Relaxed structures from a DFT study of Ta on Mo's site at the ⟨100⟩ edge dislocation in Mo (Im-3m)

They can include metastable forms and reference structures, such as a clean host or a free molecule. Learned potentials proposed many of the starting structures, and made any amorphous part.

The defect in the dipole's cell (Mo587Ta), relaxed in PBEsol with the first 380 atoms held:
588
Lattice="33.1361 0 0 0.0801 30.9729 2.2131 0 0 8.8525" pbc="T T T"
Mo 2.434 0.115 2.214
Mo 15.677 0.063 2.215
Mo 5.752 0.269 2.214
Mo 12.323 0.321 2.215
Mo 9.05 0.395 2.215
Mo 23.997 1.814 2.214
Mo 20.755 1.873 2.214
Mo 27.247 1.895 2.215
Mo 30.522 2.029 2.214
Mo 17.471 2.063 2.214
Mo 0.67 2.172 2.214
Mo 3.99 2.324 2.214
Mo 14.122 2.3 2.215
Mo 7.349 2.524 2.214
Mo 10.694 2.629 2.215
Mo 22.416 4.029 2.215
Mo 25.617 4.036 2.215
Mo 19.206 4.133 2.215
Mo 28.83 4.128 2.214
Mo 15.973 4.303 2.215
Mo 32.056 4.253 2.214
Mo 2.166 4.386 2.214
Mo 5.458 4.538 2.214
Mo 12.685 4.525 2.216
Mo 8.857 4.796 2.215
Mo 24.039 6.228 2.215
Mo 20.884 6.273 2.215
Mo 27.196 6.273 2.215
Mo 17.724 6.394 2.215
Mo 30.359 6.372 2.214
Mo 0.39 6.494 2.215
Mo 3.573 6.622 2.215
Mo 11.289 6.626 2.218
Mo 14.548 6.554 2.215
Mo 6.757 6.777 2.215
Mo 19.416 8.543 2.215
Mo 22.511 8.459 2.215
Mo 25.614 8.457 2.215
Mo 28.721 8.528 2.214
Mo 31.82 8.642 2.214
Mo 16.344 8.687 2.215
Mo 1.76 8.773 2.214
Mo 13.34 8.846 2.216
Mo 4.787 8.926 2.214
Mo 7.712 9.121 2.216
Mo 10.466 9.086 2.216
Mo 21.018 10.728 2.215
Mo 24.078 10.677 2.214
Mo 27.144 10.715 2.214
Mo 30.202 10.817 2.214
Mo 17.98 10.856 2.215
Mo 0.104 10.951 2.214
Mo 14.979 11.032 2.215
Mo 3.113 11.105 2.214
Mo 12.019 11.245 2.215
Mo 6.087 11.284 2.215
Mo 9.059 11.44 2.216
Mo 31.664 13.139 2.214
Mo 16.539 13.212 2.215
Mo 1.531 13.295 2.214
Mo 13.554 13.409 2.215
Mo 4.524 13.46 2.214
Mo 7.526 13.598 2.215
Mo 10.556 13.59 2.215
Mo 33.128 15.487 2.214
Mo 2.993 15.645 2.214
Mo 6.005 15.781 2.215
Mo 9.036 15.83 2.215
Mo 12.066 15.757 2.214
Mo 1.456 17.835 2.215
Mo 13.58 17.935 2.214
Mo 4.477 17.969 2.215
Mo 10.555 18.044 2.214
Mo 7.514 18.054 2.215
Mo 2.918 20.157 2.215
Mo 12.102 20.246 2.214
Mo 5.977 20.26 2.215
Mo 9.043 20.297 2.214
Mo 4.4 22.446 2.214
Mo 7.506 22.517 2.214
Mo 10.61 22.515 2.213
Mo 2.761 24.602 2.214
Mo 5.925 24.702 2.214
Mo 9.081 24.747 2.214
Mo 12.236 24.702 2.214
Mo 1.064 26.721 2.214
Mo 4.29 26.847 2.214
Mo 13.915 26.841 2.214
Mo 7.504 26.938 2.214
Mo 10.705 26.945 2.214
Mo 32.45 28.802 2.214
Mo 2.599 28.945 2.214
Mo 15.65 28.911 2.214
Mo 5.874 29.08 2.214
Mo 12.366 29.101 2.214
Mo 9.124 29.161 2.214
Mo 17.444 30.911 2.214
Mo 30.687 30.859 2.214
Mo 0.778 0.038 4.427
Mo 4.091 0.192 4.427
Mo 13.983 0.196 4.428
Mo 7.407 0.346 4.428
Mo 10.68 0.395 4.428
Mo 22.375 1.824 4.427
Mo 25.617 1.842 4.427
Mo 19.115 1.961 4.427
Mo 28.881 1.958 4.428
Mo 32.161 2.1 4.427
Mo 2.322 2.247 4.427
Mo 15.801 2.174 4.428
Mo 5.661 2.414 4.427
Mo 12.339 2.514 4.428
Mo 9 2.595 4.428
Mo 24.013 4.018 4.428
Mo 20.811 4.069 4.428
Mo 27.222 4.077 4.428
Mo 17.583 4.215 4.428
Mo 30.44 4.188 4.428
Mo 0.538 4.319 4.428
Mo 14.342 4.405 4.428
Mo 3.791 4.456 4.427
Mo 7.144 4.661 4.428
Mo 10.455 4.899 4.429
Mo 22.459 6.238 4.428
Mo 25.615 6.241 4.428
Mo 19.301 6.326 4.428
Mo 28.774 6.317 4.427
Mo 31.938 6.432 4.428
Mo 16.128 6.475 4.428
Mo 1.97 6.557 4.427
Mo 12.932 6.615 4.43
Mo 5.148 6.69 4.428
Mo 8.415 6.878 4.427
Mo 24.06 8.447 4.428
Mo 20.96 8.493 4.428
Mo 27.167 8.486 4.428
Mo 17.872 8.609 4.428
Mo 30.271 8.582 4.427
Mo 0.225 8.705 4.427
Mo 3.281 8.844 4.428
Mo 14.824 8.769 4.429
Mo 11.86 8.926 4.429
Mo 6.259 9.002 4.428
Mo 9.098 9.301 4.43
Mo 22.546 10.692 4.428
Mo 25.611 10.685 4.427
Mo 19.496 10.786 4.428
Mo 28.675 10.76 4.427
Mo 16.474 10.94 4.428
Mo 31.725 10.88 4.427
Mo 1.613 11.026 4.427
Mo 13.495 11.123 4.428
Mo 4.602 11.191 4.428
Mo 7.555 11.398 4.428
Mo 10.557 11.389 4.429
Mo 0.031 13.216 4.427
Mo 15.046 13.31 4.428
Mo 3.028 13.378 4.427
Mo 6.022 13.54 4.428
Mo 12.062 13.508 4.428
Mo 9.043 13.622 4.428
Mo 1.492 15.567 4.427
Mo 4.498 15.715 4.428
Mo 13.567 15.676 4.427
Mo 7.518 15.821 4.428
Mo 10.553 15.811 4.428
Mo 2.965 17.906 4.428
Mo 5.994 18.022 4.428
Mo 12.071 18.002 4.427
Mo 9.035 18.062 4.428
Mo 4.446 20.214 4.428
Mo 7.51 20.289 4.427
Mo 10.575 20.283 4.427
Mo 2.85 22.392 4.428
Mo 5.954 22.488 4.427
Mo 9.06 22.527 4.427
Mo 12.161 22.481 4.427
Mo 4.346 24.657 4.427
Mo 7.506 24.734 4.427
Mo 10.661 24.736 4.427
Mo 2.68 26.786 4.427
Mo 5.898 26.898 4.427
Mo 12.31 26.905 4.427
Mo 9.107 26.956 4.427
Mo 0.96 28.874 4.427
Mo 4.24 29.016 4.427
Mo 14.005 29.014 4.428
Mo 7.503 29.132 4.427
Mo 10.745 29.151 4.428
Mo 32.342 30.936 4.427
Mo 2.434 0.115 6.641
Mo 15.677 0.063 6.641
Mo 5.753 0.269 6.64
Mo 12.323 0.321 6.641
Mo 9.05 0.395 6.641
Mo 23.997 1.814 6.641
Mo 20.755 1.873 6.64
Mo 27.247 1.895 6.641
Mo 30.522 2.029 6.641
Mo 17.471 2.063 6.641
Mo 0.67 2.172 6.641
Mo 3.99 2.324 6.64
Mo 14.122 2.3 6.641
Mo 7.349 2.524 6.641
Mo 10.694 2.629 6.641
Mo 22.416 4.029 6.641
Mo 25.617 4.036 6.641
Mo 19.206 4.133 6.641
Mo 28.83 4.128 6.641
Mo 15.973 4.303 6.641
Mo 32.056 4.253 6.641
Mo 2.166 4.386 6.641
Mo 5.458 4.538 6.64
Mo 12.685 4.525 6.642
Mo 8.857 4.797 6.641
Mo 24.039 6.228 6.641
Mo 20.884 6.273 6.641
Mo 27.196 6.273 6.641
Mo 17.724 6.394 6.641
Mo 30.359 6.372 6.64
Mo 0.39 6.494 6.641
Mo 3.573 6.622 6.641
Mo 11.289 6.626 6.643
Mo 14.548 6.554 6.642
Mo 6.757 6.777 6.641
Mo 19.416 8.543 6.641
Mo 22.511 8.459 6.641
Mo 25.614 8.457 6.641
Mo 28.721 8.528 6.641
Mo 31.82 8.642 6.64
Mo 16.344 8.687 6.642
Mo 1.76 8.773 6.64
Mo 13.34 8.846 6.643
Mo 4.787 8.926 6.641
Mo 7.712 9.121 6.642
Mo 10.466 9.086 6.643
Mo 21.018 10.728 6.641
Mo 24.078 10.677 6.641
Mo 27.144 10.715 6.64
Mo 30.202 10.817 6.64
Mo 17.98 10.856 6.641
Mo 0.104 10.951 6.64
Mo 14.979 11.032 6.641
Mo 3.113 11.105 6.64
Mo 12.019 11.245 6.641
Mo 6.087 11.284 6.641
Mo 9.059 11.44 6.642
Mo 31.664 13.139 6.64
Mo 16.539 13.212 6.641
Mo 1.531 13.295 6.64
Mo 13.554 13.409 6.641
Mo 4.524 13.46 6.64
Mo 7.526 13.598 6.641
Mo 10.556 13.59 6.641
Mo 33.128 15.487 6.64
Mo 2.993 15.645 6.641
Mo 6.005 15.781 6.641
Mo 9.036 15.83 6.641
Mo 12.066 15.757 6.641
Mo 1.456 17.835 6.641
Mo 13.58 17.935 6.64
Mo 4.477 17.969 6.641
Mo 10.555 18.044 6.64
Mo 7.514 18.054 6.641
Mo 2.918 20.157 6.641
Mo 12.102 20.246 6.64
Mo 5.977 20.26 6.641
Mo 9.043 20.297 6.64
Mo 4.4 22.446 6.641
Mo 7.506 22.517 6.64
Mo 10.61 22.515 6.64
Mo 2.761 24.602 6.641
Mo 5.925 24.702 6.64
Mo 9.081 24.747 6.64
Mo 12.236 24.702 6.64
Mo 1.064 26.721 6.64
Mo 4.29 26.847 6.64
Mo 13.915 26.841 6.64
Mo 7.504 26.938 6.64
Mo 10.705 26.945 6.64
Mo 32.45 28.802 6.641
Mo 2.599 28.945 6.64
Mo 15.65 28.911 6.64
Mo 5.874 29.08 6.64
Mo 12.366 29.101 6.641
Mo 9.124 29.161 6.64
Mo 17.444 30.911 6.64
Mo 30.687 30.859 6.641
Mo 0.778 0.038 8.854
Mo 4.091 0.192 8.854
Mo 13.983 0.196 8.854
Mo 7.407 0.346 8.854
Mo 10.68 0.395 8.855
Mo 22.375 1.824 8.854
Mo 25.617 1.842 8.854
Mo 19.115 1.961 8.854
Mo 28.881 1.958 8.855
Mo 32.161 2.1 8.854
Mo 2.322 2.247 8.854
Mo 15.801 2.174 8.855
Mo 5.661 2.414 8.854
Mo 12.339 2.514 8.855
Mo 9 2.595 8.855
Mo 24.013 4.018 8.855
Mo 20.811 4.069 8.854
Mo 27.222 4.077 8.854
Mo 17.583 4.215 8.854
Mo 30.44 4.188 8.854
Mo 0.538 4.319 8.854
Mo 14.341 4.405 8.855
Mo 3.791 4.456 8.854
Mo 7.144 4.661 8.855
Mo 10.456 4.897 8.856
Mo 22.459 6.238 8.855
Mo 25.615 6.241 8.855
Mo 19.301 6.326 8.855
Mo 28.774 6.317 8.854
Mo 31.938 6.432 8.855
Mo 16.128 6.475 8.855
Mo 1.97 6.557 8.854
Mo 12.932 6.615 8.857
Mo 5.148 6.69 8.855
Mo 8.415 6.878 8.854
Mo 24.06 8.447 8.855
Mo 20.96 8.493 8.855
Mo 27.167 8.486 8.854
Mo 17.872 8.609 8.855
Mo 30.271 8.582 8.854
Mo 0.225 8.705 8.854
Mo 3.281 8.844 8.854
Mo 14.824 8.769 8.856
Mo 11.86 8.926 8.856
Mo 6.259 9.002 8.855
Mo 9.098 9.301 8.856
Mo 22.546 10.692 8.854
Mo 25.611 10.685 8.854
Mo 19.496 10.786 8.855
Mo 28.675 10.76 8.854
Mo 16.474 10.94 8.855
Mo 31.725 10.88 8.854
Mo 1.613 11.026 8.854
Mo 13.495 11.123 8.855
Mo 4.602 11.192 8.854
Mo 7.555 11.398 8.854
Mo 10.557 11.389 8.855
Mo 0.031 13.216 8.854
Mo 15.046 13.31 8.855
Mo 3.028 13.378 8.854
Mo 6.022 13.54 8.855
Mo 12.062 13.508 8.855
Mo 9.043 13.622 8.855
Mo 1.492 15.567 8.854
Mo 4.498 15.715 8.855
Mo 13.567 15.676 8.854
Mo 7.518 15.821 8.855
Mo 10.553 15.811 8.854
Mo 2.965 17.906 8.854
Mo 5.994 18.022 8.855
Mo 12.071 18.002 8.854
Mo 9.035 18.062 8.854
Mo 4.446 20.214 8.854
Mo 7.51 20.289 8.854
Mo 10.575 20.283 8.854
Mo 2.85 22.392 8.854
Mo 5.954 22.488 8.854
Mo 9.06 22.527 8.854
Mo 12.161 22.481 8.854
Mo 4.346 24.657 8.854
Mo 7.506 24.734 8.854
Mo 10.661 24.736 8.853
Mo 2.68 26.786 8.854
Mo 5.898 26.898 8.854
Mo 12.31 26.905 8.854
Mo 9.107 26.956 8.854
Mo 0.96 28.874 8.854
Mo 4.24 29.016 8.854
Mo 14.005 29.014 8.854
Mo 7.503 29.132 8.854
Mo 10.745 29.151 8.854
Mo 32.342 30.936 8.854
Mo 22.567 12.928 2.214
Mo 25.608 12.921 2.214
Mo 19.54 13.035 2.215
Mo 28.644 13.004 2.214
Mo 24.085 15.143 2.213
Mo 21.055 15.213 2.213
Mo 27.115 15.197 2.212
Mo 30.127 15.331 2.214
Mo 18.054 15.387 2.215
Mo 15.065 15.582 2.214
Mo 22.565 17.377 2.214
Mo 25.593 17.376 2.216
Mo 28.595 17.515 2.214
Mo 19.563 17.554 2.213
Mo 31.589 17.679 2.215
Mo 16.578 17.758 2.214
Mo 24.06 19.541 2.21
Mo 21.088 19.707 2.217
Mo 27.033 19.694 2.216
Mo 18.132 19.936 2.214
Mo 30.007 19.87 2.214
Mo 33.017 20.022 2.215
Mo 15.137 20.118 2.214
Mo 22.62 21.848 2.246
Mo 25.412 21.859 2.227
Mo 28.34 22.048 2.211
Mo 19.76 22.12 2.211
Mo 31.364 22.2 2.214
Mo 1.302 22.332 2.215
Mo 16.768 22.286 2.213
Mo 13.702 22.432 2.214
Mo 26.377 24.207 2.219
Mo 21.845 24.333 2.198
Mo 18.573 24.419 2.214
Mo 29.554 24.353 2.214
Mo 32.732 24.479 2.214
Mo 15.398 24.581 2.214
Mo 24.254 26.19 2.217
Mo 20.448 26.437 2.213
Mo 27.672 26.441 2.216
Mo 30.959 26.589 2.215
Mo 17.152 26.671 2.214
Mo 22.427 28.351 2.215
Mo 25.772 28.456 2.216
Mo 19.004 28.671 2.214
Mo 29.136 28.654 2.216
Mo 24.071 30.583 2.214
Mo 20.796 30.654 2.213
Mo 27.369 30.708 2.216
Mo 24.087 12.911 4.427
Mo 21.051 12.971 4.427
Mo 27.127 12.955 4.427
Mo 18.036 13.116 4.428
Mo 30.156 13.069 4.427
Mo 22.568 15.16 4.427
Mo 25.603 15.152 4.427
Mo 19.553 15.291 4.428
Mo 28.622 15.259 4.427
Mo 31.628 15.407 4.427
Mo 16.559 15.485 4.427
Mo 24.077 17.353 4.427
Mo 27.098 17.437 4.427
Mo 21.056 17.457 4.426
Mo 30.092 17.597 4.428
Mo 18.071 17.657 4.427
Mo 33.089 17.758 4.428
Mo 15.083 17.854 4.427
Mo 22.562 19.571 4.426
Mo 25.561 19.577 4.427
Mo 19.617 19.838 4.427
Mo 28.518 19.783 4.427
Mo 31.508 19.948 4.428
Mo 16.641 20.031 4.427
Mo 1.396 20.093 4.428
Mo 13.622 20.189 4.427
Mo 24.017 21.69 4.425
Mo 21.24 22.028 4.425
Mo 26.861 21.974 4.427
Mo 29.837 22.131 4.427
Mo 18.29 22.203 4.426
Mo 32.895 22.268 4.428
Mo 15.246 22.366 4.427
Mo 24.716 24.111 4.428
Mo 27.976 24.285 4.427
Mo 20.194 24.352 4.425
Mo 31.154 24.416 4.428
Mo 1.184 24.542 4.427
Mo 16.994 24.5 4.427
Mo 13.82 24.649 4.427
Mo 22.653 26.087 4.426
Mo 25.98 26.322 4.427
Mo 29.335 26.52 4.428
Mo 18.787 26.565 4.427
Mo 32.585 26.655 4.427
Mo 15.54 26.76 4.427
Mo 24.119 28.384 4.427
Mo 20.78 28.459 4.426
Mo 27.463 28.563 4.428
Mo 30.802 28.729 4.428
Mo 17.323 28.799 4.427
Mo 22.439 30.582 4.427
Mo 25.714 30.63 4.427
Mo 19.137 30.778 4.427
Mo 29.03 30.783 4.428
Mo 22.567 12.928 6.641
Mo 25.608 12.921 6.64
Mo 19.54 13.035 6.641
Mo 28.644 13.004 6.639
Mo 24.085 15.143 6.64
Mo 21.055 15.213 6.641
Mo 27.115 15.197 6.641
Mo 30.127 15.331 6.64
Mo 18.054 15.387 6.64
Mo 15.065 15.582 6.64
Mo 22.565 17.377 6.639
Mo 25.592 17.376 6.638
Mo 28.595 17.515 6.642
Mo 19.563 17.554 6.64
Mo 31.589 17.679 6.641
Mo 16.578 17.758 6.64
Mo 24.06 19.541 6.642
Mo 21.088 19.707 6.636
Mo 27.033 19.693 6.638
Mo 18.132 19.936 6.64
Mo 30.007 19.87 6.641
Mo 33.017 20.022 6.641
Mo 15.137 20.118 6.64
Mo 22.62 21.848 6.604
Mo 25.412 21.859 6.625
Mo 28.34 22.048 6.644
Mo 19.76 22.121 6.64
Mo 31.363 22.2 6.642
Mo 1.302 22.332 6.64
Mo 16.768 22.286 6.64
Mo 13.702 22.432 6.64
Mo 26.377 24.207 6.636
Mo 18.573 24.419 6.639
Mo 29.554 24.353 6.64
Mo 32.732 24.479 6.64
Mo 15.398 24.581 6.64
Mo 24.254 26.19 6.637
Mo 20.449 26.437 6.639
Mo 27.671 26.441 6.64
Mo 30.959 26.588 6.64
Mo 17.152 26.671 6.64
Mo 22.427 28.351 6.639
Mo 25.772 28.455 6.639
Mo 19.004 28.671 6.64
Mo 29.136 28.654 6.639
Mo 24.071 30.583 6.64
Mo 20.796 30.654 6.64
Mo 27.369 30.708 6.64
Mo 21.846 24.333 6.652
Mo 24.087 12.912 8.853
Mo 21.05 12.97 8.854
Mo 27.127 12.954 8.853
Mo 18.036 13.116 8.854
Mo 30.156 13.069 8.853
Mo 22.569 15.16 8.853
Mo 25.604 15.155 8.853
Mo 19.552 15.29 8.854
Mo 28.624 15.258 8.853
Mo 31.629 15.407 8.854
Mo 16.559 15.484 8.854
Mo 24.077 17.35 8.853
Mo 27.094 17.443 8.853
Mo 21.058 17.457 8.853
Mo 30.09 17.598 8.854
Mo 18.072 17.657 8.853
Mo 33.088 17.758 8.854
Mo 15.083 17.854 8.853
Mo 22.554 19.57 8.852
Mo 25.562 19.577 8.853
Mo 19.613 19.837 8.853
Mo 28.522 19.783 8.854
Mo 31.509 19.947 8.854
Mo 16.64 20.031 8.853
Mo 1.397 20.093 8.854
Mo 13.622 20.188 8.853
Ta 23.983 21.748 8.851
Mo 21.22 22.025 8.852
Mo 26.858 21.977 8.853
Mo 29.84 22.131 8.854
Mo 18.28 22.202 8.852
Mo 32.896 22.268 8.854
Mo 15.243 22.365 8.853
Mo 24.782 24.18 8.855
Mo 27.988 24.285 8.853
Mo 20.19 24.353 8.851
Mo 31.155 24.417 8.854
Mo 1.184 24.542 8.853
Mo 16.993 24.5 8.853
Mo 13.82 24.65 8.853
Mo 22.647 26.098 8.853
Mo 26.006 26.344 8.853
Mo 29.336 26.522 8.854
Mo 18.786 26.567 8.853
Mo 32.586 26.654 8.853
Mo 15.539 26.761 8.854
Mo 24.122 28.386 8.853
Mo 20.781 28.459 8.853
Mo 27.477 28.573 8.854
Mo 30.804 28.729 8.854
Mo 17.322 28.8 8.853
Mo 22.439 30.582 8.853
Mo 25.714 30.631 8.854
Mo 19.137 30.778 8.853
Mo 29.03 30.784 8.854
